Simulation summary

According to DFT (LDA), BeSO4 [F-43m] (remark: doubtful: it includes the strain energy of another functional's geometry) has an E_form of -2.1 eV per atom. Measurements on BeSO4 (I-4) find a formation enthalpy of -1197 kJ/mol (298 K).